Computed values

rhombohedral ScAl3B4O12 (space group R32, No. 155) was studied in DD-r²SCANH, where its minimum direct energy gap less the fundamental gap with the dielectric-dependent hybrid DD-r²SCANH equals 0.03 eV.
Within vdW-DF-cx, CsGe2I5 (space group Cmm2) is found to have a mean atomic volume of 39.0 Å3/atom.
cubic CdTlBO3 (space group P2_13, No. 198) was studied in a calculation of effective masses (r²SCAN on HSE06's structure, without spin-orbit coupling), where its m_h* along the lightest direction equals 3.80 m_e, its largest principal effective mass of holes equals 3.80 m_e, its energy separation between the highest and second-highest valence bands at the VBM k-point equals 0.24 eV, its smallest splitting between the lowest and next conduction bands near the conduction band minimum equals 0.00 eV, its smallest separation ΔE_min to the next band for near-edge hole states equals 0.00 eV and its energy separation between the CBM and the opposite-spin conduction band edge equals 0.00 eV.
Within a calculation of effective masses (r²SCAN on HSE06's structure, without spin-orbit coupling), monoclinic AlSbO4 (space group P2/c, No. 13) is found to have a m_h* along the lightest direction of 1.31 m_e, a largest principal effective mass of holes of 9.98 m_e, an energy separation between the highest and second-highest valence bands at the VBM k-point of 0.38 eV, a smallest splitting between the lowest and next conduction bands near the conduction band minimum of 2.68 eV and a smallest separation ΔE_min to the next band for near-edge hole states of 0.08 eV.
rock-salt LaAs (space group Fm-3m) was studied in r2SCAN, where its crystallographic density D_x equals 5.95 g/cm3.
Within r2SCAN, pirquitasite (SnZnAg2S4) (space group I-4, No. 82) is found to have a calculated Kane energy E_P of the lowest direct interband transition of 1.75 eV and a calculated optical absorption edge minus bandgap of 0.21 eV.
tetragonal Lu-Au compound LuAu4 (space group I4/m, No. 87) was studied in PBEsol, where its ω_ln equals 9.2 meV and its λ⟨ω²⟩ equals 24 meV².
cubic thallium lead selenide (Tl3PbSe4) (space group Pm-3m, No. 221) was studied in r2SCAN, where its magnetic moment per atom equals 0.00 μ_B/atom.
KNa2LuF6 (space group P21) was studied in r2SCAN, where its crystallographic density D_x equals 4.17 g/cm3 and its atomization energy per atom equals 4.79 eV per atom.
LaBiO2Cl2 (space group P4mm) was studied in PBEsol, where its heat of formation equals -2.28 eV per atom.
tetragonal cesium rhenium chloride (CsReCl4) (space group P4/mmm, No. 123) was studied in rev-vdW-DF2, where its maximum magnetic moment on an individual atom equals 0.42 Bohr magnetons, its net magnetization equals 0.00 T and its ferromagnetic stabilization energy relative to the lowest competing magnetic order equals -12 meV per magnetic atom.
Within r2SCAN, LiTi3N4 (space group C2/m) is found to have a G-modulus of 186 GPa and a modulus of elasticity of 444 GPa.